Simulation summary

With DFT-PBEsol, we obtain for M'-YTaO4 (P2/c) (+2.4% biaxial strain in the (010) plane, other dimensions held) a mean distance to the nearest neighbour of 2.000 Å, a shortest distance from Ta to its first shell of neighbours of 1.888 Å and a longest distance from Ta to its first shell of neighbours of 2.208 Å.

With DFT-PBE, we obtain for Ba2O7Ta2 (Fd-3m) (in the Sr2Ta2O7 lattice) a mean distance to the nearest neighbour of 2.090 Å and a mean distance from the Ba site to its 2 nearest neighbours of 2.325 Å.

With DFT-PBEsol, we obtain for AlGaInSb3 (Imm2) (sheared by +1.5% between the [010] and [100] axes) a mean distance to the nearest neighbour of 2.692 Å, a shortest distance from Ga to its first shell of neighbours of 2.666 Å and a longest distance from Ga to its first shell of neighbours of 2.675 Å.

With DFT-PBEsol, we obtain for N5Sc3Y2 (R-3m) (-3% uniaxial deformation along [0001], cell otherwise fixed) a mean distance to the nearest neighbour of 2.275 Å, a shortest distance from N to its first shell of neighbours of 2.255 Å and a longest distance from N to its first shell of neighbours of 2.348 Å.

Calculations on C8Hf2Ta3V3 (Pm) (+3% biaxial strain in (100), no Poisson relaxation) with DFT-PBE yield a mean distance to the nearest neighbour of 2.161 Å, a shortest distance from C to its first shell of neighbours of 2.055 Å and a longest distance from C to its first shell of neighbours of 2.493 Å.

Calculations on Rh2Co3Cu3Al8 (Pmm2) (+1.12% shear strain between [100] and [010]) with DFT-PBEsol yield a mean distance to the nearest neighbour of 2.483 Å, a shortest distance from Co to its first shell of neighbours of 2.441 Å and a longest distance from Co to its first shell of neighbours of 2.492 Å.

With DFT-PBE, we obtain for AgCuPdSn (F-43m) (on the lattice of AgCuNiSn) a mean distance to the nearest neighbour of 2.727 Å and a mean distance from the Pd site to its 8 nearest neighbours of 2.727 Å.

With DFT-PBE, we obtain for AlGaO3 (R3c) (-3% biaxial strain in (0001), no Poisson relaxation) a mean distance to the nearest neighbour of 1.860 Å, a shortest distance from O to its first shell of neighbours of 1.851 Å and a longest distance from O to its first shell of neighbours of 2.077 Å.